First-principles data

| Crystal | Space group | System | Functional | Remark | Result | lab value |
|---|---|---|---|---|---|---|
| rhombohedral Ti2CN | No. 166 | substitutional B on the N site (B_N), substituted fraction x = 1/7 | r2SCAN | - | electronic DOS in a window of about ±0.4 eV centered on the Fermi energy 0.271 states/eV per atom | - |
| cubic cadmium selenide (CdSe) | No. 225 | - | PBEsol | doubtful | electronic DOS in a window of about ±0.4 eV centered on the Fermi energy 0.158 states/eV per atom | - |
| monoclinic Ni3Pt5GeSi7 | No. 6 | - | PBE | - | electronic DOS in a window of about ±0.4 eV centered on the Fermi energy 0.300 states/eV per atom; ΔE_mix vs. Pm Ni8GeSi7 and Pm Pt8GeSi7 -2.056 meV atom⁻¹ | - |
| cubic Laves phase SrPd2 | - | - | PBEsol | - | electronic DOS in a window of about ±0.4 eV centered on the Fermi energy 0.460 states/eV per atom | - |
| VCr | Pm-3m | - | r2SCAN | - | electronic DOS in a window of about ±0.4 eV centered on the Fermi energy 0.906 states/eV per atom | - |
| CoNiGe2 | Pmc21 | Fe substituting for Co, under +2% of biaxial strain in the (100) plane (on the ordered crystal's own axes), 12.5% Fe | r2SCAN | - | electronic DOS in a window of about ±0.4 eV centered on the Fermi energy 0.389 states/eV per atom; spin polarization near EF -16.25 %; cell spin magnetic moment 4.467 Bohr magnetons; maximum site-projected spin moment 1.729 Bohr magnetons | - |
| monoclinic titanium niobium nitride (Ti4NbN5) | No. 12 | neutral B interstitial (B_i), cell size N_atoms = 30 | LDA | - | electronic DOS in a window of about ±0.4 eV centered on the Fermi energy 0.396 states/eV per atom | - |
| rutile RuO2 | - | substitutional F on the O site (F_O), 25% F-doped | PBEsol | - | electronic DOS in a window of about ±0.4 eV centered on the Fermi energy 0.512 states/eV per atom | - |
| cubic Cu-Ru compound CuRu3 | No. 221 | - | LDA | - | electronic DOS in a window of about ±0.4 eV centered on the Fermi energy 1.562 states/eV per atom; spin polarization near EF 2.17 %; maximum site-projected spin moment 0.253 Bohr magnetons | - |
| tetragonal lithium iron phosphide (LiFeP) | No. 129 | substitutional Cr on the Fe site (Cr_Fe), 12.5% Cr-doped | LDA | - | electronic DOS in a window of about ±0.4 eV centered on the Fermi energy 0.588 states/eV per atom; spin polarization near EF -13.06 %; cell spin magnetic moment 1.857 Bohr magnetons; maximum site-projected spin moment 0.722 Bohr magnetons | - |
| rhombohedral iron oxide (Fe2O3) | No. 167 | - | LDA | - | electronic DOS in a window of about ±0.4 eV centered on the Fermi energy 0.793 states/eV per atom; spin polarization near EF -70.76 %; maximum site-projected spin moment 0.926 Bohr magnetons | Fe2O3 (α, R-3c): ordered moment 4.9 μB (for Fe, 4.2 K) |
| Zr3Ru3VSi2 | P-62m | - | PW91 | - | electronic DOS in a window of about ±0.4 eV centered on the Fermi energy 0.635 states/eV per atom | - |
| cubic Sr-Pb compound SrPb3 | No. 221 | - | WC | doubtful | electronic DOS in a window of about ±0.4 eV centered on the Fermi energy 0.458 states/eV per atom | - |
| orthorhombic cobalt arsenide (CoAs) | No. 62 | substitutional Sn on the As site (Sn_As), substituted fraction x = 1/16 | PBEsol | - | electronic DOS in a window of about ±0.4 eV centered on the Fermi energy 0.595 states/eV per atom; cell spin magnetic moment 2.782 Bohr magnetons; maximum site-projected spin moment 0.234 Bohr magnetons | - |
| rhombohedral Ga5N2P2As | No. 160 | substitutional Mg on the Ga site (Mg_Ga) (site 4 of 5), 20% Mg-doped | TPSS | - | electronic DOS in a window of about ±0.4 eV centered on the Fermi energy 0.147 states/eV per atom | - |
| HfTiSe2Te2 | Pm | Cl substituting for Te (next to 1 Hf and 2 Ti), 1 in 8 | r2SCAN+D3(BJ) | - | electronic DOS in a window of about ±0.4 eV centered on the Fermi energy 0.411 states/eV per atom | - |